Calculated properties

According to LAK with a full core hole on r2SCAN geometries, an O atom (neighbours Ga at 1.86 Å (which has 4 O), Zn at 1.95 Å (4 O), In at 2.10 Å (5 O)) in amorphous form of InGaZnO4 (defect-free, quenched sample 1, 1 eV broadening, energy scale calibrated to ZnO's measured peak) (remark: such values missed their lab check; a learned potential made the glass) has an oxygen K-edge photoabsorption onset (defined by σ reaching 0.25 Mb) of 531.57 eV, an intensity-weighted mean energy of the O K-edge absorption (528–548 eV) of 538.63 eV, an E_peak (O K-edge XAS, peak 1 of 3) of 534.5 eV, an absorption peak position E_peak at the O K edge (peak 2 of 3) of 538.6 eV and an energy of the 3rd of 3 peaks in the O K-edge XAS spectrum of 541.2 eV.